DFT results

| compound | space group | functional | largest spin moment on one atom [μB] |
|---|---|---|---|
| CrAsPO$_7$ | P2$_1$ | PBE+U | 2.160 |
| Sr$_3$NiBi$_3$ intermetallic | Cmce | PBE | 0.000 |
| potassium cobalt oxide KCoO$_2$ | Cmme | LDA | 2.200 |
| Cs2FeP2O7 | Cc | PBE+U | 3.740 |
| lead iron oxide PbFe$_2$O$_3$ | P2$_1$/m | r2SCAN | 3.580 |
| Ba4Co6SeO16 | Fmm2 | PBE+U | 2.940 |
| cesium iron chromium fluoride CsFeCrF$_6$ | Imma | PBE+U | 3.780 |
| GdNi$_7$Au$_2$Ag$_2$ intermetallic | R$\bar{3}$m | PBE+U | 6.910 |